With a mean-field microkinetic model on rev-vdW-DF2 (worse than guessing on published processes), we obtain for the Ni(CH₂CHCH₂)₂/SiH₂I₂ thermal ALD process for Ni₂Si on Ni-terminated δ-Ni₂Si(100) (indexed with b < a < c) (doses: 10 Pa for 2 s then 100 Pa for 10 s, with 5 s purges) (remark: this model missed its lab check; growth from the precursor alone may be false; the precursor already loosens a ligand as it lands; the model has no sink for the precursor's carbon, so any that stays limits growth; some by-products' volatility is assumed; saturation is unsure, as dense layers rebuild the surface; by-products leave only because the model's crowding weakens their binding; unlimited, CVD-like growth from an endless supply of gas, off the film's composition, with solid C favoured) a net Ni deposition per ALD cycle at 400 °C of 95000 atoms/nm² and a net Si deposition per ALD cycle at 400 °C of 190000 atoms/nm². Calculations on NiSi growth by thermal ALD (Ni(C5H5)(NO) → SiH₃Cl) on NiSi(111) with Ni/Si termination (doses: 10 Pa for 2 s then 100 Pa for 10 s, with 5 s purges) with a mean-field microkinetic model on RPBE//rev-vdW-DF2 (worse than guessing on published processes) (remark: this model missed its lab check; the model has no sink for the precursor's carbon, so any that stays limits growth; some by-products' volatility is assumed; saturation is unsure, as dense layers rebuild the surface; no growth of NiSi, with solid Si3N4 favoured; that may be false, as this functional puts deposition too far uphill; not yet steady) yield a net Ni deposition per ALD cycle at 300 °C of 0.0052 atoms/nm² and a net Si deposition per ALD cycle at 300 °C of 0.00 atoms/nm². With a mean-field microkinetic model on RPBE//rev-vdW-DF2 (worse than guessing on published processes), we obtain for thermal ALD of NiSi2 on Si-terminated NiSi2(111) from Ni(dmap)2, then SiH3Cl (doses: 10 Pa for 2 s then 100 Pa for 10 s, with 5 s purges, dmap: 1-dimethylamino-2-propoxide) (remark: this model missed its lab check; growth from the precursor alone may be false; the model has no sink for the precursor's carbon, so any that stays limits growth; saturation is unsure, as dense layers rebuild the surface; no growth of NiSi2; that may be false, as this functional puts deposition too far uphill; not yet steady) a net Ni deposition per ALD cycle at 400 °C of 0.00 atoms/nm² and a net Si deposition per ALD cycle at 400 °C of 0.0054 atoms/nm².